orthorhombic ZnSiN2 (space group Pna21), +0.5% biaxial strain in the (001) plane by PBE+D3(BJ)+U → hole conductivity effective mass (directional harmonic mean) 1.203 m_0, energy relative to the unstrained structure 0.661 meV/atom, mean in-plane stress σ∥ (positive = tensile) 2.306 GPa
SiGe (space group R-3m), -1% biaxial strain in the (0001) plane by PET-MAD-S 1.6 (machine-learned potential) → lowest Γ-point phonon frequency excluding acoustic modes (imaginary reported as negative) 81.59 cm^-1
Ti4C3N (space group R-3m) by DFT (PBE) → a-axis length 3.050 Å, cell length c 29.85 Å, mass per unit volume 5.002 g/cm^3, mean distance to the closest neighbouring atom 2.139 Å, shortest Ti–neighbor distance in the first coordination shell 2.123 Å, longest Ti bond length in the first coordination shell 2.182 Å
Al2LuLaO6 (space group P4/mmm) by DFT (PBE) → formation energy from the elements -3.22 eV atom⁻¹